Simulation summary

Task: estimate the HSE06 result for CdMg2Zn2STe4 (space group Cm, monoclinic).
Answer: volume per atom 30 Å3/atom

Task: estimate the SG4 result for Zr3TiBi2P2 (space group P3m1).
Answer: volume per atom 20 Å3/atom

Task: estimate the HSE06 result for Nb4Rh4Sn3Sb (space group P-43m, cubic) ((111)-plane biaxial strain: +0.5%).
Answer: volume per atom 19 Å3/atom

Q: What does PET-OMAD-S (machine-learned potential) give for Al2BAs3 (space group I-4m2, tetragonal) (at a pressure of 2 GPa)?
A: The volume per atom is 19 Å3/atom.